Computed values

formula  space group  system  method  theoretical band gap Eg [eV]
GaCo2Ge  Fm-3m  lattice parameters set to Co2AlGe values  LDA  0.00
RbSbSeTe  R3m  -  PBEsol  0.78
Pd5Mn3  P2/m  -  HSE06  0.00
CdBrI  P63mc  4 GPa  r2SCAN+D3(BJ)  2.64
NaCs3Te4  Immm  uniaxial strain ∥ [001]: -1.6%  HSE06  1.07
NbHf3CN3  Amm2  -  LAK  0.00
CuPt5  P-62m  [0001], [1-100] shear strain component = +3.6%  HSEsol  0.00
NbTaSe  P4mm  ordered, space group P4mm, 27% unlike pairs  HSE06+D3(BJ)  0.00